| Formula | Case | Functional | Remark | Result |
|---|---|---|---|---|
| clean (110) facet of W | reaction Hf(NEtMe)4 → C12H31HfN4* + H* (by C-H scission; Hf(NEtMe)4 = tetrakis(ethylmethylamido)hafnium) at a full inhibitor layer of acetic acid (bound by AcOH → C2H3O2* + ½ H2; 7.4 per nm²), in-plane cell area 1.48 nm², pressure of the gas 10 Pa | transition-state theory on r²SCAN+rVV10 | not checked against measurements; from a constrained structure, not a true saddle; the final products' energy is unknown; the inhibitors move aside, over an unknown barrier; with estimated vibrations | log10 of the net rate per site in s⁻¹, ignoring competing reactions (150 °C) -41.7; log10 of the net rate per site in s⁻¹, ignoring competing reactions (250 °C) -35.1; log10 of the net rate per site in s⁻¹, ignoring competing reactions (350 °C) -30.6 |
| Cl-substituted, initially bare wurtzite ZnO(10-10) (3.0 O nm⁻² removed, 2 Cl added per O removed) | reaction O(surface) + Cl2(g) → 2 Cl(surface) + 1/2 O2(g), 1.34 nm² slab cell | RPBE//r²SCAN+rVV10 | not checked against measurements; a rebuilt layer, which a real surface needn't reach | mean reaction energy (from zero up to this coverage) -1.39 eV |